[r2SCAN with a full core hole] amorphous InGaZnO4 of low density (4.75 g/cm³), O atom (neighbours Ga at 1.80 Å (which has 4 O), In at 2.11 Å (5 O), In at 2.13 Å (5 O)), defect-free, quenched sample 1, 1 eV broadening, energy scale calibrated to ZnO's measured peak (remark: such values missed their lab check; a learned potential made the glass): O K-edge absorption threshold (taken at a cross-section of 0.25 Mb) = 531.80 eV, O K-edge XAS centroid (528–548 eV) = 538.43 eV, energy of the 1st of 2 peaks in the oxygen K-edge X-ray absorption spectrum = 533.4 eV, O K-edge photoabsorption peak location (no. 2 of 2) = 537.7 eV